Simulation summary

the gas-phase ion-pair formation e⁻ + SiHF → SiH⁺ + F⁻ + e⁻
functional: r2SCAN-D4//ωB97X-D3(BJ)
remark: not checked against measurements
thermochemical onset at 0 K: 10.97 eV

gas-phase dissociative ionization e⁻ + Mo(CO)(CNMe) → Mo(CNMe)⁺ + CO + 2 e⁻, CNMe: methyl isocyanide
functional: B2GP-PLYP-D3(BJ)//ωB97X-D3(BJ)
remark: not checked against measurements; a ground state's spin is unsure
thermochemical onset at 0 K: 7.07 eV